First-principles data

4H-SiC(0001) surface with each topmost Si atom terminated by one OH group, band of the Si-O stretch of OH bonded to Si (the lower in wavenumber of 2 such; 10 modes per cell) at the reacting site before the step O-H* + HfCl4 → O-HfCl3* + HCl, cell area 1.0 nm² | PBEsol (remark: an idealized termination) | intensity-weighted mean harmonic frequency: 832 cm⁻¹
w-aluminum nitride, boron-gallium pair (B_{Al}–Ga_{Al}), charge +1, spin 1/2, about C1 symmetry, nucleus: N with 3 Al at 1.88 to 1.90 Å, with the most spin | HSE06 | a_iso(¹⁴N): 24.5 MHz | ¹⁴N dipolar HFCC A_dip (A∥ = A_iso + 2A_dip): 36.9 MHz | ¹⁴N nuclear quadrupole coupling constant: 5.87 MHz | quadrupolar asymmetry parameter ηQ: 0.04 | Voronoi spin population of the atom: 0.814 electrons | integrated s spin density inside the atomic PAW sphere: 0.019 electrons
fluorinated monoclinic HfO2(001), with 7.6 bridging F per nm², after adsorbing 1.9 HF per nm², removal of one surface atom as HfF4(g), 1.05 nm² surface cell | r2SCAN+rVV10 (remark: not checked against measurements; an upper bound; the starting surface has a lower form) | removal energy at the easiest site found, with any ligands taken from the surface: 5.54 eV
SiO2 on (110)-oriented Si, O atom (bonded to 2 Si at 1.62 Å with an angle of 127°; 2.2 Å from the defect's centre; 5.3 Å into the amorphous SiO2 from the interface) at a Si dangling bond (backed by three O) with added Cl (charge 0; 4.6 Å into the amorphous SiO2 from the interface) in a stack | HSE06 ΔSCF (remark: atoms' shifts narrowly missed their lab check; one small model of the interface) | O 1s CLS vs. mean BE inside defect-free a-SiO2: 0.02 eV
cristobalite-like germanium diselenide in I-42d, platinum substituting for germanium (Pt_{Ge}) | DD-RSH-CAM (remark: spin-orbit coupling matters here, and is left out; less sure for a partly filled d or f shell; a charge may not be stable) | trap level Et − Ev (3−/4−): 2.78 eV | trap depth Ec − Et (3−/4−): 0.08 eV
gaseous Dy2C20Cl2H20 in the saturated vapor over solid Dy(C5H5)2Cl, chain structure, space group P212121, 4 formula units per primitive cell | r2SCAN-D4//rev-vdW-DF2 (remark: the same calculation in rev-vdW-DF2 missed its lab check on differences between like compounds; melting and decomposition are ignored; this method overstates metal-organics' vapor pressures, on average over tenfold; a very soft mode may overstate the entropy and pressure) | gas-phase mole fraction at the 1 Torr saturation temperature: 1
gaseous FeCl2(CO)2, name: dicarbonyldichloroiron | binary-encounter-Bethe (BEB) theory on G0W0 levels//ωB97X-D3(BJ) (remark: not checked against measurements) | σ_ion (total, electron impact, 70 eV): 15.6 Å² | σ_ion (total, electron impact, 100 eV): 15.6 Å² | σ_ion (total, electron impact, 200 eV): 13.1 Å² | σ_ion (total, electron impact, 500 eV): 8.13 Å² | σ_ion (total, electron impact, 1000 eV): 5.06 Å²
clean Si0.5Ge0.5(100)-p(2×2) with asymmetric dimers after uptake of 6.5 Cl/nm², 1.23 nm² surface cell | RPBE//r2SCAN+rVV10 (remark: one random arrangement of the alloy; r2SCAN+rVV10 missed its lab check on level shifts) | surface-modification-induced change in vacuum level relative to the electrostatic potential at the slab center: 1.09 eV
bare Ti(0001), ordered monolayer of the phosphonic acid C18H39O3P (R-PO(OH)2 → RPO3H* + ½ H2, R = octadecyl), 3.37 molecules per nm², 1 per cell | rev-vdW-DF2 (remark: this kind of calculation missed its lab check; r2SCAN+rVV10's magnetism here may be an artefact; such changes were mostly too negative; a packing with broken molecules is lower, so the layer may not last; without spin, though the layer may be magnetic) | work function shift relative to the uncoated surface: -1.90 eV
ordered Hf0.5Zr0.5O2 in Pc, silicon-vacancy pair (Si_{Hf}–V_{O}), on the O sublattice with 2 Hf and 2 Zr neighbours, average bond length 2.19 Å, total magnetization 1 μB for q = +1 and 0 μB for q = 0, in a metastable structure at q = 0 | HISS (remark: one charge is never the lowest (negative U); such values missed their lab check) | relaxation energy in charge state +1, from the equilibrium geometry of charge state 0: 0.98 eV | Huang-Rhys parameter for charge state +1, from the relaxed geometry of charge state 0: 24 | ħΩ (charge +1, +1/0 configuration coordinate): 33 meV | relaxation energy in charge state 0, from the equilibrium geometry of charge state +1: 0.92 eV | Huang-Rhys parameter for charge state 0, from the relaxed geometry of charge state +1: 23 | ħΩ (charge 0, +1/0 configuration coordinate): 32 meV
amorphous InGaZnO_x (In/Ga/Zn molar ratio 3/1/1), Zn atom (bonded to 4 O; 2.73 Å from the defect) at an O vacancy with one H 2.1 Å away (charge -1; as H on metal; the missing O was bonded to 1 In and 3 Zn; the metals nearest to the vacant site are Zn at 1.6 Å, Zn at 1.9 Å, In at 2.0 Å, Zn at 2.7 Å and Zn at 3.3 Å) | LAK on r2SCAN geometries (remark: such values missed their lab check; a learned potential made the glass; it may ionize in a larger cell; metals trap two of the electrons, and in HSE06 such forms are almost never as stable as charge +1) | C_Q(⁶⁷Zn): 27.8 MHz
α-quartz GeO2 in P3121, F on O's site next to Y on Ge's site, charge -1, spin 1/2, about C1 symmetry, nucleus: O with 2 Ge at 1.74 to 1.77 Å, 3.41 Å from the atom with the most spin | HSE06 (remark: this charge is never the stable one) | p-projected spin magnetization within the atom's PAW sphere: 0.003 electrons
reactant complex of the gas-phase oxidative addition Rh(C2H4)2(acac) + HF → RhH(C2H4)2(acac)F, singlet; acac: acetylacetonate | ωB97M-V//ωB97X-D3(BJ) (remark: not checked against measurements) | ΔH_298 with respect to the isolated reactants: -41.2 kJ mol⁻¹
reaction Ti(CH3)2Cp2* → Ti(CH2)(CH3)Cp2* + H* on Si-terminated C54-TiSi2(111) precovered with 3.9 N(CH3)2 per nm², surface cell area 1.82 nm² | harmonic transition-state theory on r2SCAN+rVV10//rev-vdW-DF2 (remark: the same calculation in rev-vdW-DF2 missed its lab check on clean surfaces' barriers; the barrier may be too high, as the path starts above the reactants' lowest state; the layer rearranges into a higher form than its reference, and a lower one may exist; the search may have missed a lower arrangement of the layer; only an estimate, as no saddle converged; may be too fast, as any rise to the separated fragments isn't counted) | log₁₀ of the forward rate constant kf (s⁻¹) at 200 °C: -10.5 | log₁₀ of the forward rate constant kf (s⁻¹) at 300 °C: -6.8 | log₁₀ of the forward rate constant kf (s⁻¹) at 400 °C: -4.1 | log10(reaction probability per collision from the gas) at 300 °C, site blocking by the layer ignored: -19.3
dimerized Si(100)-(2×1) with one terminal Si-Cl bond per dimer atom, etch step (*Si)2(*SiCl)Si• + Cl2(g) → (*Si)2(*SiCl)SiCl + Cl(g) (the dangling bond taking Cl from Cl2), 1.18 nm² surface cell | HSE06-D3(BJ)//r2SCAN+rVV10 with a ωB97M-V cluster correction (remark: r2SCAN+rVV10 missed its lab check on barriers; a higher saddle may lie on the way; its electronic state is in doubt; semilocal DFT tends to lower or remove radicals' barriers; without the halogen atom's spin-orbit coupling) | transition-state energy relative to the separated reactants: 0.20 eV
clean β-Ga2O3(010) surface, surface Ga atom (bonded to 5 O; 1.7 Å below the adsorbate-free surface's top heavy atom) beside the adsorbed product of the step Hf(NMe2)4 → Hf(NMe2)3* + NMe2*, coverage = 0.73/nm2 | HSE06 ΔSCF on r2SCAN+rVV10 geometries (remark: its lab check passed, but had no case like this; the surface is metastable, as it has a lower form; its calibration, in a metal, may not carry over; the product may have lower forms) | EB(Ga 2p3/2) (adsorbate-free surface E_vac = 0, calibrated to one experimental line): 1123.84 eV